Computed values

binary-encounter-Bethe (BEB) theory on G0W0 levels//ωB97X-D3(BJ) gives gaseous C(OH) (name: hydroxocarbon) (remark: not checked against measurements) an incident electron energy at maximum ionization cross section of 84 eV.
HSE06 gives Ga on In's site next to N on O's site in bixbyite In2O3 (space group Ia-3) (charge +3, spin 1, on the In site with 6 O at a mean 2.19 Å, about C1 symmetry, nucleus: Ga with 4 O at 1.89 to 1.97 Å and 1 N at 2.06 Å, part of the defect, 2.06 Å from the atom with the most spin) (remark: the ground state is unsure; the isotropic part lacks core polarization) a ⁶⁹Ga principal hyperfine coupling constant (smallest in magnitude) of 47.5 MHz, a gallium-69 hyperfine parameter along the principal axis of second-strongest coupling of 47.6 MHz and a gallium-69 hyperfine parameter along the principal axis of strongest coupling of 86.4 MHz.
PBEsol on r²SCAN geometries gives Li substituted at the Ta position in non-crystalline Ta<sub>50</sub>N<sub>32</sub>O<sub>18</sub> (averaged over sites) (remark: not checked against measurements; a learned potential made the glass; other atoms move most in some hops; sites were chosen for an easy hop of the host's atom) a migration energy for exchange with a neighbouring Ta vacancy of 0.26 eV.
harmonic transition-state theory on r²SCAN+rVV10//rev-vdW-DF2 gives the elementary step CH<sub>3</sub>NCH<sub>2</sub>* → CH<sub>3</sub>NCH* + H* at the Al/Ru-terminated (110) surface of RuAl (remark: the same calculation in rev-vdW-DF2 missed its lab check on barriers; the slab's lower magnetic state isn't used) a log10 of the backward rate constant in site⁻¹ s⁻¹ at 300 °C and unit coverages of 6.4 and a reactive sticking coefficient at 300 °C (log10) of 0.0.